Calculated properties

Compound; Space group; Case; Method; Atomic volume [A^3/atom]
ZrSSe; P3m1; +2% biaxial strain in the (0001) plane; r²SCAN+D3(BJ); 24.8